[transition-state theory on rev-vdW-DF2//r2SCAN+rVV10] SiOCH model surface of methylated a-SiO₂ (2.8 Si-CH₃/nm², 1.4 OH/nm²), reaction APTES → C9H22NO3Si* + H* (by N-H scission, opening one of the surface's Si-O bonds; APTES = (3-aminopropyl)triethoxysilane), 1.45 nm² cell, gas at 10 Pa (remark: this method missed its lab check on sticking probabilities; one patch of a glass that a learned potential made; the product can fall back, so it assumes a further step that takes 1 s; the slab may have a lower form; with estimated vibrations): log10 of the net rate per site in s⁻¹, ignoring competing reactions (150 °C) = -11.3, log10 of the net rate per site in s⁻¹, ignoring competing reactions (250 °C) = -12.7, log10 of the net rate per site in s⁻¹, ignoring competing reactions (350 °C) = -13.7, log10 of the net rate per site in s⁻¹, ignoring competing reactions (450 °C) = -14.4
[transition-state theory on optB88-vdW//r2SCAN+rVV10] amorphous Si₃N₄, surface groups: 4.3 NH₂/nm² + 4.3 NH/nm², reaction [C2F3O2]* + HfCl4 → Cl* + [C2F3O2]HfCl3 at a full inhibitor layer of CF3COOH (bound by CF3COOH + NH2* → C2O2F3* + NH3; 3.4 per nm²), 1.16 nm² cell, gas at 10 Pa (remark: not checked against measurements; its edge-sharing tetrahedra may be unusually reactive; one patch of a glass that a learned potential made; the slab has a lower form; with estimated vibrations): log10 of the net rate per site in s⁻¹, ignoring competing reactions (150 °C) = -12.4, log10 of the net rate per site in s⁻¹, ignoring competing reactions (250 °C) = -10.4, log10 of the net rate per site in s⁻¹, ignoring competing reactions (350 °C) = -9.0